Task: estimate the r²SCAN result for a neutral O interstitial in CoFe4 in I4/m (25-atom simulation cell, Co-rich chemical potentials) (remark: doubtful: it includes the strain energy of another functional's geometry).
Answer: defect formation energy -0.50 eV

Task: estimate the GGA-PBE result for a neutral Se vacancy (site 1 of 6) in a sheet of BiSb3Se6 (20-atom cell, from the pure elements) (remark: doubtful: it includes the strain energy of another functional's geometry).
Answer: defect formation energy 1.40 eV

Task: estimate the PBE+D3(BJ) result for a neutral S vacancy defect (next to 3 Mo) in ordered Mo0.5W0.5S2 in P-6m2 (24-atom supercell, referenced to the pure elements).
Answer: defect formation energy 3.33 eV

Task: estimate the PBE+D3 result for a neutral Al vacancy defect (site 2 of 4) in ordered In0.5Al0.5P in R3m (48-atom supercell, referenced to the pure elements) (remark: doubtful: it includes the strain energy of another functional's geometry).
Answer: defect formation energy 4.96 eV

Task: estimate the MACE-MPA-0 (machine-learned potential) result for a neutral lattice vacancy (site 1 of 2) in 4H-germanium in P6_3/mmc (32-atom supercell, referenced to the pure elements).
Answer: defect formation energy 1.88 eV

Task: estimate the GGA-PBE result for a neutral Ti vacancy defect in ε-dititanium nitride in P4_2/mnm (24-atom simulation cell, Ti-rich chemical potentials).
Answer: defect formation energy 3.69 eV

Q: What does SevenNet-0+D3(BJ) (machine-learned potential) give for a neutral N vacancy defect in willemite-II silicon nitride in I-43d (28-atom simulation cell, N-rich chemical potentials)?
A: The defect formation energy is 5.43 eV.

Q: What does optB88-vdW give for a neutral La vacancy defect in LaO8Si2Ta in I-4m2 (48-atom supercell, referenced to the pure elements) (remark: doubtful: it includes the strain energy of another functional's geometry)?
A: The defect formation energy is 14.42 eV.

Q: What does TPSS give for a neutral Si vacancy (next to 4 Ge, 1 Mo, 1 Si and 4 W) in W2MoGe2Si4 in Imm2 (27-atom cell, from the pure elements) (remark: doubtful: it includes the strain energy of another functional's geometry)?
A: The defect formation energy is 2.64 eV.

Q: What does GGA-PBEsol give for a neutral Au interstitial in PtAu in R-3m (32-atom cell, Au-rich) (remark: doubtful: two programs disagree under PBEsol)?
A: The defect formation energy is 6.05 eV.

Task: estimate the r²SCAN result for neutral antisite Ru on the Nb sublattice in Al2NbRu4Ti in R-3m (32-atom supercell, referenced to the pure elements) (remark: doubtful: it includes the strain energy of another functional's geometry).
Answer: defect formation energy 2.47 eV

Q: What does r²SCAN give for a neutral N interstitial in L12 Pt3Sc (32-atom simulation cell, Pt-rich chemical potentials) (remark: doubtful: it includes the strain energy of another functional's geometry)?
A: The defect formation energy is 1.90 eV.